Calculated properties

PBE0 gives ordered Al2SiSe0.5S0.5 in P1, #1 (remark: doubtful: it includes the strain energy of another functional's geometry) a ΔE relative to the I-4 configuration of 41.75 meV atom⁻¹.